Simulation summary

According to r²SCAN+rVV10, HF-treated amorphous HfO₂ with 3.3 HF/nm² adsorbed on a surface that started with 6.7 OH/nm² (1.20 nm^2 surface supercell) (remark: a rebuilt layer, which a real surface needn't reach; from a provisional projection; one patch of a glass that a learned potential made) has an average ICOHP of the F-Hf bonds for added F coordinated to 1 Hf of -5.81 eV and a mean ICOBI per F–Hf bond, added F with 1 Hf neighbors of 0.63.